crystal & system & theory & Bader charge of the reacting Ru atom at the transition state [e] & Bader charge of the reacting C atom at the transition state [e] & Bader charge of the reacting H atom at the transition state [e] \\
\hline
clean Ru(0001) surface & reaction SiMe2(NMe2)2 → C6H17N2Si* + H* (by C-H scission; SiMe2(NMe2)2 = bis(dimethylamino)dimethylsilane), 1.01 nm² cell & r²SCAN+rVV10 & 0.04 & -0.98 & -0.01 \\